With r2SCAN meta-GGA, we obtain for Hf₃Rh₄Zn (R3̄m) a 400–700 nm absorption cross section per volume of a sphere in water in the small-particle limit of 12 μm²/μm³ and a 700–1350 nm absorption cross section per volume of a sphere in water in the small-particle limit of 9.5 μm²/μm³. With r²SCAN+U+rVV10, we obtain for TlCuBr₅ (C2/c) a V_zz at the Tl nucleus of -21.6 ×10²¹ V/m², an EFG asymmetry parameter η at the Tl site of 0.10, a V_zz at the Cu nucleus of -8.62 ×10²¹ V/m², an EFG asymmetry parameter η at the Cu site of 0.29, an absolute value of eQV_zz/h at the copper nucleus of 45.9 MHz and a highest Cu NQR frequency of 23.3 MHz. With r²SCAN+U+rVV10, we obtain for RbSr₃Cu₄Cl₁₂ (R32) a free-carrier plasma frequency of 0.26 eV, a r.m.s. Fermi speed of 0.30 ×10⁵ m/s, a ρ_0 × λ of 250 ×10⁻¹⁶ Ω m², a lowest free-carrier plasma energy of 0.16 eV, a maximum plasma frequency of 0.29 eV and a ρ × λ (best axis) of 200 ×10⁻¹⁶ Ω m². Calculations on Nb3V2B6 (Cmmm) with r2SCAN meta-GGA yield an elastic constant C44 of 226 GPa, an elastic constant C55 of 263 GPa and an elastic constant C66 of 207 GPa. With r²SCAN+U+rVV10, we obtain for Hg₃MoTe₂F₆ (C2/m) an energy above the ground-state hull of 0.0 meV/atom, a D_calc of 7.41 g/cc and a formation energy per atom including spin-orbit coupling of -1.696 eV atom⁻¹. With HSE06 hybrid DFT, we obtain for Ca₂MnV₂O₈·2H₂O (P1̄) a max. abs. magnetic moment per Mn atom (within atomic spheres) of 4.19 μB. With r2SCAN meta-GGA, we obtain for AgPd₃Se₆ (P2₁/m) a calculated band gap of 0.00 eV. Calculations on FeRu5Ga4 (P4/mmm) with r2SCAN meta-GGA yield an E_f of -0.27 eV atom⁻¹.